First-principles data

| compound | system | theory | remark | result |
|---|---|---|---|---|
| bare Cu(100) | inhibitor layer of aniline (bound by aniline → C6H6N* + ½ H2), 1.01 nm² cell | RPBE//r2SCAN+rVV10 | r2SCAN+rVV10 missed its lab check on layers' densities and losses | reaction energy per molecule for raising the grafting density from 0 to 1 nm⁻² 1.09 eV; reaction energy per molecule for raising the grafting density from 1 to 2 nm⁻² 1.16 eV; reaction energy per molecule for raising the grafting density from 2 to 3 nm⁻² 0.27 eV; reaction energy per molecule for raising the grafting density from 3 to 3.9 nm⁻² 0.72 eV; reaction energy per molecule for raising the grafting density from 3.9 to 4.9 nm⁻² 2.74 eV |
| amorphous HfO2 with 6.7 OH per 100 Å² of surface | inhibitor layer of isopropanol (bound by iPrOH + OH* → C3H7O* + H2O), 1.19 nm² supercell | ωB97M-V//r2SCAN+rVV10 | r2SCAN+rVV10 missed its lab check on layers' densities and losses; one patch of a glass that a learned potential made; the full layer is unfavourable at 200 °C and 100 Pa | reaction energy per molecule for raising the grafting density from 4.2 to 5 nm⁻² 0.22 eV; reaction energy per molecule for raising the grafting density from 5 to 5.9 nm⁻² 1.19 eV |
| α-quartz SiO2(0001) with a surface concentration of geminal silanols of 9.7 × 10¹⁴ cm⁻² | ordered monolayer of the aminosilane C10H17NSi (O-H* + R-SiMe2(NMe2) → O-SiMe2R* + HNMe2, R = phenyl) | rev-vdW-DF2 | not checked against measurements; a small difference, which magnifies errors; at one density or more, includes a rearrangement of the surface | grafting energy per additional molecule between grafting densities of 2.44 and 3.25 nm⁻² (negative = favourable) 1.5 eV |
| bare Ru(0001) surface | ordered monolayer of the carboxylic acid C13H23F3O2 (R-COOH → RCOO* + ½ H2, R = 12,12,12-trifluorododecyl) | r2SCAN+rVV10 on rev-vdW-DF2 geometries | not checked against measurements; a small difference, which magnifies errors | grafting energy per additional molecule between grafting densities of 3.17 and 3.97 nm⁻² (negative = favourable) -2.5 eV; grafting energy per additional molecule between grafting densities of 3.97 and 4.54 nm⁻² (negative = favourable) -3.2 eV |
| amorphous Al2O3 with 7.2 OH per 100 Å² of surface | inhibitor layer of iodoethane (bound by EtI + H* → C2H5* + HI), 1.11 nm² supercell | HSE06-D3(BJ)//r2SCAN+rVV10 | r2SCAN+rVV10 missed its lab check on layers' densities and losses; one patch of a glass that a learned potential made; the full layer is unfavourable at 200 °C and 100 Pa; the slab has a lower form | reaction energy per molecule for raising the grafting density from 3.6 to 4.5 nm⁻² 0.50 eV; reaction energy per molecule for raising the grafting density from 4.5 to 5.4 nm⁻² 0.94 eV |
| clean Mo(110) surface | inhibitor layer of pivalic acid (bound by tBuCOOH → C5H9O* + O* + ½ H2), 1.54 nm² supercell | RPBE//r2SCAN+rVV10 | r2SCAN+rVV10 missed its lab check on layers' densities and losses; the first product reacted further | reaction energy per molecule for raising the grafting density from 0 to 0.7 nm⁻² -2.33 eV; reaction energy per molecule for raising the grafting density from 0.7 to 1.3 nm⁻² -2.35 eV; reaction energy per molecule for raising the grafting density from 1.3 to 2 nm⁻² -1.95 eV; reaction energy per molecule for raising the grafting density from 2 to 2.6 nm⁻² -1.25 eV; reaction energy per molecule for raising the grafting density from 2.6 to 3.3 nm⁻² 1.37 eV |
| bare W(110) surface | ordered monolayer of the alkyne C20H38 (R-C≡CH → RCC* + ½ H2, R = octadecyl) | optB88-vdW on rev-vdW-DF2 geometries | not checked against measurements; a small difference, which magnifies errors | grafting energy per additional molecule between grafting densities of 3.54 and 4.04 nm⁻² (negative = favourable) -3.9 eV; grafting energy per additional molecule between grafting densities of 4.04 and 4.72 nm⁻² (negative = favourable) -6.3 eV |
| clean TiN(100) | inhibitor layer of diethyl sulfide (bound by Et2S → C2H5S* + C2H5*), 1.78 nm² supercell | optB88-vdW//r2SCAN+rVV10 | r2SCAN+rVV10 missed its lab check on layers' densities and losses | reaction energy per molecule for raising the grafting density from 0 to 0.6 nm⁻² -1.43 eV; reaction energy per molecule for raising the grafting density from 0.6 to 1.1 nm⁻² -1.50 eV; reaction energy per molecule for raising the grafting density from 1.1 to 1.7 nm⁻² -1.47 eV; reaction energy per molecule for raising the grafting density from 1.7 to 2.2 nm⁻² -1.20 eV |